Simulation summary

| Crystal | Case | Method | Remark | Result |
|---|---|---|---|---|
| gas-phase formation of Ru(CH3O)2F3 and HF from Ru(CH3O)F4 and CH3OH by protonolysis | - | ωB97X-D3(BJ) | - | interatomic distance R(H-F) of the newly created bond in the second product 0.93 Å; Mayer bond order of the second product's new hydrogen–fluorine bond 0.97 |
| clean (-111)-oriented monoclinic HfO2 surface | N atom (in C2H6N; bonded to 2 C, and to Hf of the surface) of the adsorbed product of the step HfCp(NMe2)3 → Hf(C5H5)(NMe2)2* + NMe2*, adsorbed at an areal density of 0.76/nm² | HSE06 ΔSCF on r2SCAN+rVV10 geometries | not checked against measurements; the product may have lower forms | N 1s binding-energy shift relative to gas-phase HfCp(NMe2)3 (N bonded to 2 C and Hf), averaged over 3 atoms of this kind -0.74 eV |